compound	case	method	remark	transition level above valence band of monolayer WS2 (+2/+1) [eV]	transition level above valence band of monolayer WS2 (+2/0) [eV]
an O vacancy near the interface of amorphous HfO2 on monolayer WS2	4.2 Å into the amorphous HfO2 from interface 1, at a site bonded to 3 Hf	r²SCAN+rVV10	one site in one model; one charge is only metastable; a lower structure may be missing; the same calculation in HSE06 missed its lab check	1.95	1.98